With r2SCAN, we obtain for (111) cleavage with O occupying interstitial sites on the fracture plane in cubic cobalt disilicide (CoSi2) in Fm-3m, no. 225 (fluorite lattice, O sheet at 2.05 per nm² = 1 per 4 2D primitive cells, neutral cell, interplanar spacing at the cut 1.53 Å, Si termination on both cleaved faces) a rigid separation energy (at a rigid opening of 0.25 Å) of 0.402 J/m², a rigid separation energy (at a rigid opening of 0.45 Å) of 0.994 J/m², a rigid separation energy (at a rigid opening of 0.65 Å) of 1.587 J/m², a rigid separation energy (at a rigid opening of 0.9 Å) of 2.213 J/m², a rigid separation energy (at a rigid opening of 1.4 Å) of 2.990 J/m² and a rigid separation energy (at a rigid opening of 2.2 Å) of 3.334 J/m².

With PBEsol, we obtain for (0001) cleavage with He occupying interstitial sites on the fracture plane in hexagonal cobalt (Co) in P63/mmc, no. 194 (He coverage 4.78 atoms nm⁻² or 1 per 4 primitive 1×1 cells, no net cell charge, cleavage through a 1.98 Å interlayer gap) a rigid separation energy (at a rigid opening of 2.2 Å) of 3.270 J/m² and a rigid separation energy (rigidly separated, far apart) of 3.546 J/m².

With r2SCAN, we obtain for cleavage along a (10-10) plane doped with Al at Ta sites in hexagonal tantalum nitride (TaN) in P-6m2, no. 187 (WC-type lattice, Al density 2.95 nm⁻² or 1 in 4 primitive plane cells, charge-neutral cell, cut between atomic layers 1.70 Å apart, exposing N on one side and Ta on the other) (remark: r2SCAN probably overstates the clean faces' magnetism) a rigid separation energy (at a rigid opening of 2.2 Å) of 5.138 J/m² and a rigid separation energy (rigidly separated, far apart) of 5.473 J/m².

With r2SCAN, we obtain for cleavage through a sheet of P on Ir sites in the (111) plane of Ir in Fm-3m (3.91 P per nm² or 1 per 4 primitive cells of the plane, neutral cell, cut between atomic planes 2.22 Å apart) a rigid separation energy (at a rigid opening of 0.25 Å) of 0.468 J/m², a rigid separation energy (at a rigid opening of 0.45 Å) of 1.140 J/m², a rigid separation energy (at a rigid opening of 0.65 Å) of 1.812 J/m², a rigid separation energy (at a rigid opening of 0.9 Å) of 2.521 J/m², a rigid separation energy (at a rigid opening of 1.4 Å) of 3.439 J/m² and a rigid separation energy (at a rigid opening of 2.2 Å) of 4.032 J/m².

Calculations on cleavage fracture on (100) planes in cubic lead (Pb) in Fm-3m, no. 225 (cut across the 2.50 Å interlayer gap) with r2SCAN yield a rigid separation energy (at a rigid opening of 1.05 Å) of 0.367 J/m², a rigid separation energy (at a rigid opening of 1.4 Å) of 0.495 J/m², a rigid separation energy (at a rigid opening of 1.9 Å) of 0.624 J/m², a rigid separation energy (at a rigid opening of 2.6 Å) of 0.726 J/m², a rigid separation energy (at a rigid opening of 3.6 Å) of 0.784 J/m² and a rigid separation energy (rigidly separated, far apart) of 0.807 J/m².

With r2SCAN, we obtain for cleavage along a (100) plane doped with Ca at Mo sites in cubic molybdenum (Mo) in Im-3m, no. 229 (Ca coverage 2.52 atoms nm⁻² or 1 per 4 primitive 1×1 cells, no net cell charge, cleavage through a 1.58 Å interlayer gap) (remark: r2SCAN probably overstates the clean faces' magnetism) a rigid separation energy (rigidly separated, far apart) of 6.201 J/m².

With r2SCAN, we obtain for cleavage along a (111) plane doped with Sc at Rh sites in cubic rhodium (Rh) in Fm-3m, no. 225 (Sc coverage 4.0 atoms nm⁻² or 1 per 4 primitive 1×1 cells, no net cell charge, cleavage through a 2.19 Å interlayer gap) (remark: r2SCAN probably overstates the clean faces' magnetism) a rigid separation energy (at a rigid opening of 0.25 Å) of 0.396 J/m², a rigid separation energy (at a rigid opening of 0.45 Å) of 1.000 J/m², a rigid separation energy (at a rigid opening of 0.5 Å) of 1.161 J/m², a rigid separation energy (at a rigid opening of 0.65 Å) of 1.638 J/m², a rigid separation energy (at a rigid opening of 0.9 Å) of 2.357 J/m² and a rigid separation energy (at a rigid opening of 1.4 Å) of 3.389 J/m².

Calculations on cleavage fracture on (111) planes in cubic Ir3Ta in Pm-3m, no. 221 (L12, cleavage-plane spacing 2.25 Å, symmetric Ir/Ta mixed termination) with r2SCAN yield a rigid separation energy (at a rigid opening of 0.15 Å) of 0.221 J/m², a rigid separation energy (at a rigid opening of 0.3 Å) of 0.732 J/m², a rigid separation energy (at a rigid opening of 0.45 Å) of 1.373 J/m², a rigid separation energy (at a rigid opening of 0.51 Å) of 1.641 J/m², a rigid separation energy (at a rigid opening of 0.6 Å) of 2.042 J/m² and a rigid separation energy (at a rigid opening of 0.8 Å) of 2.883 J/m².

With PBEsol, we obtain for cleavage along a (100) plane doped with Sb at Fe sites in cubic iron (Fe) in Im-3m, no. 229 (Sb coverage 3.22 atoms nm⁻² or 1 per 4 primitive 1×1 cells, no net cell charge, cleavage through a 1.39 Å interlayer gap) a rigid separation energy (at a rigid opening of 2.2 Å) of 4.452 J/m² and a rigid separation energy (rigidly separated, far apart) of 5.064 J/m².

Calculations on cleavage fracture on (10-10) planes in hexagonal magnesium (Mg) in P63/mmc, no. 194 (cut across the 1.83 Å interlayer gap) with r2SCAN yield a rigid separation energy (at a rigid opening of 1.05 Å) of 0.681 J/m², a rigid separation energy (at a rigid opening of 1.4 Å) of 0.904 J/m², a rigid separation energy (at a rigid opening of 1.9 Å) of 1.122 J/m², a rigid separation energy (at a rigid opening of 2.6 Å) of 1.289 J/m², a rigid separation energy (at a rigid opening of 3.6 Å) of 1.393 J/m² and a rigid separation energy (rigidly separated, far apart) of 1.441 J/m².